rev-vdW-DF2 gives acac* + CH$_3$CH$_2$OH* → Hacac* + CH$_3$CH$_2$O* on Mo(110) (Hacac: acetylacetone (enol), acac: acetylacetonate) (remark: this method missed its lab check; a lower minimum lies just before the saddle) a reaction barrier referenced to the separately adsorbed reactants of 0.16 eV.

r2SCAN+rVV10//rev-vdW-DF2 gives the reaction Ru(tmm)* + O* → Ru* + CH2C(CH2)CH2O* on Ru(10-15) (tmm: trimethylenemethane) (remark: the same calculation in rev-vdW-DF2 missed its lab check; only an estimate, as no saddle converged) a reaction barrier referenced to the separately adsorbed reactants of 2.45 eV.

RPBE//rev-vdW-DF2 gives CH$_2$CHCCHCHCHC* + O* -> CHCHCCHCHCHC* + OH* on Rh (111) a reaction barrier referenced to the separately adsorbed reactants of 1.44 eV.

RPBE//rev-vdW-DF2 gives the reaction Ir(acac)3* + O* → Ir(CH3C(O)CC(CH3)O)(acac)2* + OH* on Ir(111) precovered with 5.0 O per nm² (1.61 nm² cell, acac: acetylacetonate) (remark: the barrier may be too high, as the path starts above the reactants' lowest state) a reaction barrier referenced to the separately adsorbed reactants of 0.52 eV.

optB88-vdW//rev-vdW-DF2 predicts that the elementary step TiI4* + AlH2* → AlH2I* + TiI3* on the Al-terminated (110) surface of γ-TiAl (remark: the same calculation in rev-vdW-DF2 missed its lab check; an adsorbed state has a lower form, perhaps behind a barrier; the path may rise further; only an estimate, as no saddle converged; the top lies below the separated reactants or products) has a reaction barrier referenced to the separately adsorbed reactants of -0.02 eV.

rev-vdW-DF2 gives the reaction WCl5* + Si* → WCl4* + SiCl* on W(110) (remark: this method missed its lab check; a lower minimum lies just before the saddle; only an estimate, as no saddle converged) a reaction barrier referenced to the separately adsorbed reactants of 0.76 eV.